Computed values

Compound & Symmetry & Case & Theory & Remark & Result \\
\hline
wurtzite ZnO with Li on 4.17% of the cation sites and Al on 4.17% of the cation sites & - & stress-free, one quasi-random Zn44Li2Al2O48 cell & r2SCAN meta-GGA & not checked against measurements & static permittivity perpendicular to c (at fixed strain) 8.62; static permittivity along c (at fixed strain) 9.49 \\
β-Ga$_{2}$O$_{3}$ & C2/m, monoclinic & nitrogen–chlorine complex (N$_{O}$–Cl$_{O}$), charge 0, on the O site with 3 Ga at 1.84 to 1.94 Å and the O site with 4 Ga at 1.87 to 2.07 Å, atom: N with 4 Ga at 1.87 to 1.96 Å, part of the defect & r2SCAN meta-GGA & - & Bader charge of N (ground state) -1.57 e \\
diamond cubic Si & Fd-3m & B on Si's site next to N on Si's site, in its lowest form at each charge & HSE06 hybrid DFT & a charge isn't stable at this strain & transition level above the valence band top at +2% biaxial strain in the (001) plane in the most favourable orientation (0/-1) 0.817 eV \\
α-cristobalite SiO$_{2}$(101) slab terminated by 4.9 single Si–OH groups per nm² of surface & - & etch step (*O)3SiF + H2O(g) + H2O(g) → (*O)2SiF(OH) + *OH + H2O(g) (H2O breaking the Si-O back bond, with a second H2O as the proton's relay), simulation box with 1.63 nm² in-plane area & r2SCAN+rVV10 & - & Si-O distance at the transition state (a bond that the reaction forms) 1.71 Å; O-H distance at the transition state (a bond that the reaction forms, shorter of two) 0.98 Å; O-H distance at the transition state (a bond that the reaction forms, longer of two) 1.21 Å; O-H distance at the transition state (a bond that the reaction breaks, shorter of two) 1.23 Å; O-H distance at the transition state (a bond that the reaction breaks, longer of two) 2.23 Å; Si-O distance at the transition state (a bond that the reaction breaks) 1.79 Å \\
electron-induced heterolytic cleavage AlH$_{2}$I → AlH$_{2}$⁺ + I⁻ in the gas phase & - & - & ωB97M-V//ωB97X-D3(BJ) & not checked against measurements & thermochemical threshold energy at 0 K 7.65 eV \\
CF adsorbed on hydroxylated m-HfO$_{2}$($\bar{1}$11), 2.3 terminal + 2.3 bridging OH nm⁻² & - & molecular adsorption, coverage 0.76 nm⁻² & HSE06-D3//r2SCAN+rVV10 & not checked against measurements; at best metastable, as a reacted form is lower in r2SCAN+rVV10 & adsorption energy (negative if bound) -2.39 eV \\
gaseous CClBrI & - & name: bromochloroiodomethyl radical & ωB97M-V//ωB97X-D3(BJ) & - & adiabatic ionization energy 7.73 eV \\
added Rh atom in a-WN & - & largest interstitial voids as initial sites, relaxed, arithmetic mean over sites & RPBE on r2SCAN geometries & not checked against measurements; a learned potential made the glass; the glass settled further at some sites & solution energy (against bulk Rh) 0.79 eV \\
low-density a-InGaZnO$_{4}$ model with ρ = 4.75 g·cm⁻³ & - & O atom (bonded to 2 Ga and 1 Zn; 3.32 Å from the defect) at an O vacancy holding two H (charge 0; as two H on metals; the missing O was bonded to 2 In and 1 Zn; nearest metals In at 2.1 Å, In at 2.5 Å, Zn at 2.5 Å, Zn at 2.6 Å and Zn at 3.7 Å) & r2SCAN meta-GGA & not checked against measurements; a learned potential made the glass; with the core hole its sign may differ & initial-state O 1s binding-energy shift (relative to its element's mean in the defect-free film) 0.43 eV; initial-state O 1s binding-energy shift (relative to the same atom without the defect) -0.10 eV \\
clean (110) surface of molybdenum & - & inhibitor layer of trimethoxy(propyl)silane (bound by Si(nPr)(OMe)3 → SiC5H13O2* + CH2O* + ½ H2), 1.54 nm² of surface per supercell & optB88-vdW//r2SCAN+rVV10 & r2SCAN+rVV10 missed its lab check on layers' densities and losses; the first product reacted further & reaction energy per added molecule (from 0 to 0.7 per nm²) -2.62 eV; reaction energy per added molecule (from 0.7 to 1.3 per nm²) -2.45 eV; reaction energy per added molecule (from 1.3 to 2 per nm²) -1.34 eV \\
the reaction WO2Cl2* + Al* → WO2Cl* + AlCl* on W(110) & - & - & RPBE//rev-vdW-DF2 & a pose with a barely broken bond is lower; the barrier may be too low, as DFT didn't follow the whole path & activation barrier from the separately adsorbed reactants 0.12 eV \\
isolated neutral Si–Ni atom pair & - & lowest-energy state found, separate α and β spatial orbitals & scalar-relativistic r2SCAN & - & net number of unpaired spins (0.2 Å apart) 0.00; net number of unpaired spins (0.25 Å apart) 2; net number of unpaired spins (0.3 Å apart) 2; net number of unpaired spins (0.35 Å apart) 2; net number of unpaired spins (0.4 Å apart) 2; net number of unpaired spins (0.45 Å apart) 2 \\
a-Si$_{3}$N$_{4}$ slab terminated by NH$_{2}$ (4.3 nm⁻²) and NH (4.3 nm⁻²) & - & HfCl4 adsorbed on a full inhibitor layer of methanesulfonic acid (bound by MeSO3H + NH2* → CH3SO3* + NH3; 3.4 per nm²), less one molecule per cell,, 1.16 nm² of surface per supercell & transition-state theory on r2SCAN+rVV10 & not checked against measurements; a better pose may have been missed; one patch of a glass that a learned potential made; the slab has a lower form; with estimated vibrations & Arrhenius activation energy of molecular desorption (250 °C) 1.24 eV; log10 of the prefactor of molecular desorption in s⁻¹ (250 °C) 18.2; log10 of the rate constant of molecular desorption in s⁻¹ (150 °C) 3.4; log10 of the rate constant of molecular desorption in s⁻¹ (250 °C) 6.2; log10 of the rate constant of molecular desorption in s⁻¹ (350 °C) 8.1 \\
trigonal tantalum carbide Ta$_{2}$C & P$\bar{3}$m1, trigonal & hydrogen interstitial defect, minimum-energy configuration, H uptake from H$_{2}$ gas & r2SCAN+rVV10 on rescaled r2SCAN geometries & not checked against measurements & solution energy (without zero-point energy) -0.25 eV; solution energy (with zero-point energy from r2SCAN) -0.14 eV \\
neutral complex [BF$_{2}$(OH)(H$_{2}$O)] in water & - & singlet, tetrahedral structure & B3LYP-D4/C-PCM with no outer waters & - & highest harmonic wavenumber 3822 cm-1 \\
reaction C6H6* → cyclo[CCHCHCHCHCH]* + H* on Si-terminated hexagonal MoSi2(10-11) & - & - & harmonic transition-state theory on RPBE//rev-vdW-DF2 & the reactant is unbound in this method, so this means little & log10 of the forward rate constant in s⁻¹ (200 °C) 2.8; log10 of the forward rate constant in s⁻¹ (300 °C) 4.4; log10 of the forward rate constant in s⁻¹ (400 °C) 5.6 \\